Calculated properties

We ran PBEsol on a sheet of GaTe (gallium telluride) and found that its VBM depth below vacuum is 5.35 eV.
When a sheet of PtSnS₄ is calculated with PBE, the VBM depth below vacuum is 6.05 eV.
When a sheet of GeS₂ (germanium disulfide) is calculated with revPBE+D3(BJ), the VBM depth below vacuum is 5.31 eV.
We ran HSEsol on a sheet of MoSeS (remark: doubtful) and found that its VBM depth below vacuum is 5.75 eV.
When a sheet of GeSSe (+0.8% in-plane biaxial strain) is calculated with PBE (remark: doubtful), the VBM depth below vacuum is 5.90 eV.
We ran HSE06@PBE on a sheet of Pt₃TeSSe₄ (remark: doubtful) and found that its VBM depth below vacuum is 6.00 eV.
We ran PBE on a sheet of MoWO₆ (uniaxial strain of +1.5% parallel to the shortest primitive vector) (remark: doubtful) and found that its VBM depth below vacuum is 8.09 eV.
When a sheet of Pt₂Hf₂Se₃S₅ (+1.5% in-plane biaxial strain) is calculated with PBEsol, the VBM depth below vacuum is 5.80 eV.
When a sheet of CuI (copper(I) iodide) is calculated with PBEsol, the VBM depth below vacuum is 4.69 eV.
We ran HSE06 on a sheet of Sb2S3 (+2% uniaxial strain in its plane, at right angles to a shortest lattice vector) and found that its VBM depth below vacuum is 5.75 eV.
When a sheet of InS (indium monosulfide) (+1.5% in-plane biaxial strain) is calculated with HSE06@PBE, the VBM depth below vacuum is 6.81 eV.
When a sheet of GaSe (gallium selenide) is calculated with PBEsol, the VBM depth below vacuum is 5.88 eV.
When a sheet of TiPtS2Se2 (on the lattice of SnPtS2Se2) is calculated with PBEsol (remark: doubtful), the VBM depth below vacuum is 5.81 eV.
When a sheet of Sb₄Se₅S is calculated with r²SCAN, the VBM depth below vacuum is 5.89 eV.
When a sheet of Ge₂TeSe (uniaxial strain of +1% parallel to the shortest primitive vector) is calculated with LDA, the VBM depth below vacuum is 4.75 eV.
When a sheet of TiBr₂ (titanium dibromide) (uniaxial strain of +1.2% parallel to the shortest primitive vector) is calculated with r²SCAN, the VBM depth below vacuum is 4.57 eV.
When a sheet of W₂S₃Se is calculated with r²SCAN (remark: doubtful), the VBM depth below vacuum is 5.50 eV.
We ran PBEsol on a sheet of Bi₂PbSe₄ (uniaxial strain of +3% in the sheet plane, transverse to the shortest primitive vector) and found that its VBM depth below vacuum is 5.88 eV.
When a sheet of W₃MoS₂Se₆ (-1% in-plane biaxial strain) is calculated with PW91 (remark: doubtful), the VBM depth below vacuum is 5.44 eV.
When a sheet of V₂Sn₃O₈ (+2.4% in-plane biaxial strain) is calculated with r2SCAN+rVV10, the VBM depth below vacuum is 5.92 eV.
When a sheet of AsSbSeTe₂ (+3% in-plane biaxial strain) is calculated with HSE06, the VBM depth below vacuum is 5.49 eV.
When a sheet of MoSTe is calculated with HSE06 (remark: doubtful), the VBM depth below vacuum is 4.75 eV.
When a sheet of BiSnSbSe₄ is calculated with PBE (remark: doubtful), the VBM depth below vacuum is 5.52 eV.
We ran PBEsol on a sheet of Ga3TeSeS and found that its VBM depth below vacuum is 5.45 eV.